PBEsol+DMFT predicts that MoPAs [Cmc2_1] has a largest screened d-shell local moment in the paramagnetic phase of 0.056 μB, a largest instantaneous d-shell magnetic moment of 1.711 μB and an effective mass enhancement of 1.087.

PBEsol+DMFT predicts that Hf3TiC4 [Cmmm] has a largest screened d-shell local moment in the paramagnetic phase of 0.000 μB, a largest instantaneous d-shell magnetic moment of 1.469 μB and an effective mass enhancement of 1.013.